Compound  Symmetry  Case  Functional  Remark  Result  lab value
HfSiSe  #129  -  DFT-PBE  -  calculated electronic band gap 0.00 eV  -
Au(111) surface  -  18.8 Å slab  DFT-PBEsol  -  density of states N(E) averaged over approximately EF ± 0.2 eV 0.298 states/eV per atom  -
Rh3Al(0001) surface  #194  4.3 Å slab  DFT-PBEsol  doubtful  density of states N(E) averaged over approximately EF ± 0.2 eV 1.692 states/eV per atom  -
HfTeSe  -  sheet  DFT (LDA)  doubtful: it includes the strain energy of another functional's geometry  E_mix (reference: HfSe2 and HfTe2 sheets of the same type) 7.993 meV atom⁻¹  -
CdZnV2O7  C2  -  AM05  -  mean atomic volume 13.1 Å3/atom  -
LaTaO4  Cmc21  (010) surface, 22.5 Å film  DFT-PBE  -  E_vac − E_CBM 2.76 eV  -
CaFCl  P3m1  sheet, 1 layer  rVV10  -  electron band mass 0.85 mₑ  -
HgTe(10-10) surface  #154  17.8 Å slab  DFT-PBE  -  surface energy σ 0.17 J m-2  -
InGaSe2  P-3m1  sheet, 1 layer  PBE+D3(BJ)  -  average nearest-neighbor distance 2.572 angstrom; thickness t measured between outermost atomic centres 5.126 angstrom; cell parameter a 3.892 angstrom  -
Si2CGe  #160  -  DFT-PBE  -  cell parameter a 3.433 angstrom; cell parameter along the c axis 17.99 angstrom; D_calc 3.822 g/cc; average nearest-neighbor distance 2.043 angstrom; shortest interatomic distance d_min 1.914 angstrom  -
CoNiSi4  -  (100) film, about 8 Å thick ({110} on the underlying cubic axes), with Ir for the outermost Co  DFT-PBEsol  -  average nearest-neighbor distance 2.306 angstrom; thickness t measured between outermost atomic centres 5.948 angstrom; minimum distance d_min from a substitution site to any atom in the rest of the slab 2.387 angstrom  -
monoclinic Li2SO4  -  -  SevenNet-0 (machine-learned potential)  -  formation energy per atom -1.94 eV/atom  formation enthalpy = -343.33 kcal/mol (β)
InScAl2O6(001) surface  #14  7.7 Å slab  DFT-r2SCAN  -  ionization energy 6.13 eV  -
Co2InSb(100) surface  #4  14.8 Å slab  DFT-PBEsol  -  calculated electronic band gap 0.00 eV  -
MgV2O6  C2/m  (110) surface, 9.6 Å film  DFT-r2SCAN  -  ionization energy 7.74 eV  -
ZrGeSi4N8  #216  -  HSE03  doubtful: it includes the strain energy of another functional's geometry  energy relative to the composition-weighted average of GeSi2N4 and ZrSi2N4 in their Fd-3m forms 25.20 meV atom⁻¹  -